First-principles data

Compound; Symmetry; Case; Theory; Result; lab value
rhombohedral Au3NaRb2Sb2; R-3m; -; r2SCAN+rVV10; volume 31 Å³/atom; -
L-antimony(III) oxyfluoride; Pnma; -; r2SCAN+D4; density 5.30 g/cm³; -
trigonal CaI2In2Te3; P3m1; -; HSE; calculated least direct gap 1.55 eV; -
rhombohedral Br2Se2Sn3; R-3m; -; HSE; calculated band gap 0.7 eV; -
Na2ZnCoF6; C2/m; -; r2SCAN+U; calculated band gap 3.9 eV; -
tetragonal BeLiP; P4/nmm; -; r2SCAN+rVV10; "change of the mean refractive index with pressure 7.18 10⁻³ per GPa; largest stress-optic coefficient 48.06 per TPa; largest acousto-optic figure of merit for longitudinal sound 6.46 10⁻¹⁵ s³/kg; largest Brillouin figure n⁷p²/ρv 1084 10⁻⁹ m² s/kg"; -
tetragonal Bi2ILaO4; P4/mmm; -; HSE; calculated least direct gap 2.43 eV; -
orthorhombic O5UZr; Cmcm; -; r2SCAN+rVV10; magnetic moment 0.0 μB/atom; -
tetragonal BrH2LiSr; P4mm; -; r²SCAN; magnetic moment 0.0 μB/atom; -
trigonal Cl6CrLi2; P312; -; r2SCAN+rVV10; formation energy -1.6 eV/atom; -
monoclinic CH2N2; P2_1; -; r²SCAN; "density 1.57 g/cm³; energy above competing phases 69 meV/atom; cohesive energy 4.50 eV/atom"; -
rhombohedral Be2F8K2Pb; R-3m; -; r²SCAN; "density 4.39 g/cm³; energy above competing phases -11 meV/atom; cohesive energy 4.69 eV/atom"; density 4.29 g/cm³ (palmierite type, X-ray diffraction)
tetragonal Bi2Pd2Sr; P4/nmm; -; GGA-PBE; formation energy -0.6 eV/atom; -
Ca2Cu2I; R-3m; -; r²SCAN; magnetic moment 0.0 μB/atom; -
half-Heusler FeTeTi; -; compare: mixture; LDA against the same mixture; energy in LDA above the mixture of its competing phases -87 meV per atom; -
rhombohedral barium orthovanadate; R-3m; -; r²SCAN; "electronic permittivity 3.68; lowest optical vibration at Γ 41 cm⁻¹; highest vibration at Γ, with the longitudinal shift 935 cm⁻¹"; -
cubic RhRuZr2; Fm-3m; -; r²SCAN; "density 9.18 g/cm³; cohesive energy 6.52 eV/atom; states at Fermi level 0.789 per eV per atom"; -
CaBeB; Pmma; -; r2SCAN+rVV10; "density 2.26 g/cm³; cohesive energy 4.05 eV/atom; states at Fermi level 0.395 per eV per atom"; -
monoclinic Cr2NiS4; C2/m; -; r2SCAN+rVV10; volume 16 Å³/atom; -
Rb2K7(BH4)2; I-4m2; -; r²SCAN; resistivity at 300 K 11 μΩ cm; -
Pt3CuAl8; I4/mmm; -; DFT-LDA; "density 7.31 g/cm³; states at Fermi level 0.38 per eV per atom"; -
Ti2BeGe2; P4/mbm; -; r²SCAN; "largest atomic moment 0.34 μB; magnetisation 0.00 T; size of the spin polarisation at Fermi level 0.0 %; lead of parallel spins over the best other order -5 meV per magnetic atom"; -
rhombohedral Cu3HSr3Zn; R3m; -; r²SCAN; "largest atomic moment 0.03 μB; magnetisation 0.04 T; size of the spin polarisation at Fermi level 12 %; lead of parallel spins over the best other order 11 meV per magnetic atom"; -
tetragonal Al2CaZn2; I4/mmm; -; r²SCAN; volume 19 Å³/atom; -